Calculated properties

| Compound | Symmetry | Theory | Remark | Share of the crystal's semilocal gap that the face keeps [%] |
|---|---|---|---|---|
| InPO4 | Pmn21 | derived from a search for surface states (r2SCAN) | - | 86 |
| monoclinic CuGaW2O8 (copper gallium tungsten oxide) | P2/c | derived from a search for surface states (r2SCAN) | - | 100 |
| clinoenstatite (magnesium metasilicate) | - | derived from a search for surface states (r2SCAN) | may differ on a face or cut of like energy | 86 |
| orthorhombic cadmium silicon arsenide | Pca21 | derived from a search for surface states (r2SCAN) | may differ on a face or cut of like energy | 85 |
| cubic Sr3PbSe4 (strontium lead selenide) | Pm-3m | derived from a search for surface states (r2SCAN+rVV10) | - | 74 |
| orthorhombic Ag2 Ge1 Ra1 S4 | I222 | derived from a search for surface states (r2SCAN) | may differ on a face or cut of like energy | 100 |
| monoclinic Zn2Al2Te5 (zinc aluminum telluride) | C2 | derived from a search for surface states (r2SCAN+rVV10) | may differ on a face or cut of like energy | 99 |
| hexagonal Be3 Se2 Te1 | P61 | derived from a search for surface states (r2SCAN+rVV10) | may differ on a face or cut of like energy | 92 |
| Mg23ZnSb4As4N8 | Pmm2 | derived from a search for surface states (r2SCAN) | - | 100 |
| AgAl5Te8 | P-42m | derived from a search for surface states (r2SCAN+rVV10) | - | 95 |
| MgZnBe2Te4 | C2221 | derived from a search for surface states (r2SCAN+rVV10) | may differ on a face or cut of like energy | 100 |
| monoclinic Be1 Cu2 Se3 Si1 Te1 | Pc | derived from a search for surface states (r2SCAN) | - | 98 |
| trigonal strontium dicarbide | P3121 | derived from a search for surface states (r2SCAN) | - | 92 |
| cubic ordered Mg0.125Cd0.875Te | F-43m | derived from a search for surface states (r2SCAN+rVV10) | - | 99 |
| cubic ordered In0.25Al0.75P | P-43m | derived from a search for surface states (r2SCAN) | - | 77 |
| In2Si2O7 | C2/m | derived from a search for surface states (r2SCAN) | - | 83 |
| apatite-type Sr5(AsO4)3F | - | derived from a search for surface states (r2SCAN) | - | 96 |
| orthorhombic Hf2 N2 Te1 | Immm | derived from a search for surface states (r2SCAN) | - | 100 |
| orthorhombic Mg3 N1 P1 | Pnma | derived from a search for surface states (r2SCAN) | may differ on a face or cut of like energy | 79 |
| Mg2ZnTe3 | Imm2 | derived from a search for surface states (r2SCAN+rVV10) | may differ on a face or cut of like energy | 100 |
| BaGeSiO5 | P212121 | derived from a search for surface states (r2SCAN) | - | 99 |